At the PBE0-D3(BJ) level, the gas-phase reaction Pd(tfac)2 → Pd(tfac) + tfac (tfac: trifluoroacetylacetonato) shows a length of the Pd-O bond to the dissociating ligand before dissociation of 1.976 Å, a sum of Wiberg-Mayer bond orders to the leaving ligand of 0.80, a Σq_Bader over the atoms of the leaving ligand, reactant state of -0.51 e and a vertical bond dissociation energy, electronic energy only of 413 kJ mol⁻¹.